DFT results

| Compound | Space group | System | Theory | Result |
|---|---|---|---|---|
| Hg4ZnTe5 | P1 | - | GGA-PBEsol | lattice constant a 4.534 Å; lattice constant b 7.865 Å; cell parameter along the c axis 10.18 Å; theoretical density 7.540 g cm⁻³; average nearest-neighbor distance 2.745 Å; mean Hg–neighbor distance (4 nearest neighbors) 2.816 Å |
| MoNiCuAl intermetallic | Pmmm, #47 | Ga at the Al position (GaAl), 25% Ga doping | GGA-PBEsol | lattice constant a 3.646 Å; lattice constant b 3.714 Å; cell parameter along the c axis 3.794 Å; mean dopant-site bond length (CN = 12) 2.638 Å; volumetric strain based on volume per atom 0.024 % |
| RhPt intermetallic | P4/mmm, #123 | - | GGA-PBE | lattice constant a 2.762 Å; cell parameter along the c axis 3.888 Å; theoretical density 16.68 g cm⁻³; average nearest-neighbor distance 2.756 Å; closest atom–atom distance 2.756 Å |
| ordered Ge0.5Si4.5C | P3m1, #156 | As at the Si position (AsSi) (site 2 of 9), 11.1% As doping | GGA-PBE | lattice constant a 3.611 Å; cell parameter along the c axis 18.68 Å; mean dopant-site bond length (CN = 4) 2.413 Å; volumetric strain based on volume per atom 0.261 % |